Simulation summary

compound, space group, case, method, remark, vacuum work function [eV]
SnHfS2Se2, "P2/m, no. 10", "ultrathin sheet, 1-layer-thick film", MS2, -, 6.10
GeSb2SeTe3, -, "neutral germanium-on-selenium antisite (Ge_Se) in a sheet, simulation box of 28 atoms", DFT-PBE, doubtful, 5.08
Hf3C2N, Immm, "(010) surface, 4.6 Å film", AM05, -, 2.63
PtMg2Li, "Fm-3m, no. 225", "(110) surface plane, film thickness 9.0 Å", DFT-PBE, -, 3.84